Calculated properties

crystal  system  functional  remark  result
hydrogenated amorphous silicon-carbon alloy (a-SiC:H) with 42 at.% H (model composition Si40C44H60)  reaction Si-H + CH3OH → Si-OCH3 + H2 of one molecule with one Si-H bond, at one 1.49 Å bond picked as typical, with the attacked Si bonded to 1 H and 3 C, and the leaving H to 1 Si, with the molecule beside it, before it reacts  r2SCAN+rVV10  the glass is a bond-switching model  interatomic distance from the attacked Si center to the leaving-group H 1.50 Å; separation between the Si under attack and the incoming molecule's O 3.31 Å; distance of the transferred hydrogen atom from the molecule's oxygen atom 0.97 Å; d(H_leaving–H_transferred) 2.06 Å
silicon-rich hydrogenated amorphous silicon nitride (SiN:H) with 13% H (modelled as Si52N56H16)  reaction Si-H + H2 → Si-H + H2 of one molecule with one Si-H bond, at one 1.48 Å bond picked as typical, with the attacked Si bonded to 1 H and 3 N, and the leaving H to 1 Si, with the molecule beside it, before it reacts  r2SCAN+rVV10  the glass is a bond-switching model  interatomic distance from the attacked Si center to the leaving-group H 1.48 Å; distance from the molecule-derived attacking H to the attacked Si site 3.94 Å; H(attacking)–H(transferred) distance 0.75 Å; d(H_leaving–H_transferred) 2.55 Å